First-principles data

Calculations on the aqueous cleavage of the Si-N bond of Si(NHSiH<sub>3</sub>)<sub>2</sub>(OH)-NHSiH<sub>3</sub> (a cluster model of silicon nitride) by H<sub>2</sub>O<sub>2</sub> with its O-O bond intact (3 additional explicit waters, etchant concentration 1 mol/L, associative mechanism, alternative to the lowest-energy path located) with ωB97M-V/C-PCM//B3LYP-D4 (remark: this method missed its lab check; ωB97M-V's Si-N barriers are far below those from measured etch rates) yield an overall free-energy barrier ΔG‡ (25 °C, largest climb from the reactants or any earlier minimum) of 98.4 kJ/mol.
With DD-r2SCAN + one-dimensional multiphonon theory with HSE06 coupling, we obtain for Va<sub>O</sub>-N<sub>O</sub> in monoclinic hafnium oxide (at O sites with 4 Hf neighbors (average 2.20 Å) and 4 Hf neighbors (average 2.20 Å), spin moment 0 μB in the -1 charge state and 1 μB in the -2 charge state, with the -2 charge state in a metastable structure) (remark: the pair isn't bound at some charges; from an extrapolated curve; such values missed their lab check badly, and real capture can be far faster) an electron capture cross-section σ<sub>n</sub> at 300 K via direct multiphonon emission, defect charge q = -1 before capture of 1.2e-16 cm².
With LAK with a full core hole on r2SCAN geometries, we obtain for an O atom (neighbours Zn at 1.94 Å (which has 4 O), Zn at 2.08 Å (5 O), In at 2.12 Å (6 O)) in amorphous indium gallium zinc oxide with an atomic ratio of In:Ga:Zn = 5:1:6 (non-defective cell, melt-quench realization 7, spectrum broadened by 1 eV, photon energies calibrated using the experimental ZnO peak) (remark: such values missed their lab check; a learned potential made the glass) an oxygen K-edge XAS onset (0.25 Mb cross-section threshold) of 531.52 eV, a centroid energy of the O K-edge absorption spectrum between 528 and 548 eV of 538.24 eV, a X-ray absorption peak energy E<sub>p</sub> (O K edge, 1st of 4 peaks) of 533.6 eV, a position of the 2nd of 4 oxygen K-edge absorption peaks of 537.4 eV, a position of the 3rd of 4 oxygen K-edge X-ray absorption peaks of 539.7 eV and an E<sub>peak</sub> (O K-edge XAS, peak 4 of 4) of 546.9 eV.
Calculations on atomic H adsorbed on Si-terminated CoSi2(111) precovered with 2.7 (Cp) per nm² (slab cell with a surface area of 1.49 nm²) with optB88-vdW//rev-vdW-DF2 (remark: the same calculation in rev-vdW-DF2 missed its lab check on clean surfaces; the search may have missed a lower arrangement of the layer; the clean surface's cell may differ in width) yield a change in adsorption energy relative to the clean surface (positive = weaker binding) of -0.01 eV.